Simulation summary

## tetragonal Ta-Fe-Au compound Ta3Fe2Au [P4/mmm, no. 123]
HSE06 results
remark: doubtful: a missing or small moment may come from starting with too little spin, or none
density of states N(E) averaged over approximately EF ± 0.2 eV: 0.419 states/eV per atom

## orthorhombic Ta-W-Mo compound Ta3W2Mo3 [Pmmm, no. 47]
LDA results
density of states N(E) averaged over approximately EF ± 0.2 eV: 0.508 states/eV per atom

## monoclinic AlPS2 [P2/c, no. 13]
OFR2 results
density of states N(E) averaged over approximately EF ± 0.2 eV: 0.216 states/eV per atom

## V2Al5Fe [Cmmm], at 2.5 GPa
PBEsol results
density of states N(E) averaged over approximately EF ± 0.2 eV: 0.672 states/eV per atom
DOS spin polarization near EF: -6.22 %
maximum spin magnetic moment on a single atom: 2.436 Bohr magnetons

## rhombohedral VB2 (vanadium boride) [R-3m, no. 166], on the lattice of CrB2
rMS-RPBEl results
density of states N(E) averaged over approximately EF ± 0.2 eV: 0.163 states/eV per atom

## trigonal Ti6Y2N (titanium yttrium nitride) [P-3m1, no. 164]
TM results
remark: doubtful: the average over energy may be far from the value at the Fermi level itself, and can even change the other way
density of states N(E) averaged over approximately EF ± 0.2 eV: 1.128 states/eV per atom

## orthorhombic MgCu2GeTe4 [Amm2, no. 38]
optB88-vdW results
density of states N(E) averaged over approximately EF ± 0.2 eV: 0.382 states/eV per atom

## monoclinic Co-Ni-Al compound Co3NiAl2 [Cm, no. 8], +0.8% biaxial strain in the (100) plane
r2SCAN results
density of states N(E) averaged over approximately EF ± 0.2 eV: 0.628 states/eV per atom
DOS spin polarization near EF: -43.77 %
maximum spin magnetic moment on a single atom: 1.654 Bohr magnetons
energy relative to the unstrained structure: 0.311 meV per atom
average in-plane stress (σxx + σyy)/2 (tensile > 0): 0.542 GPa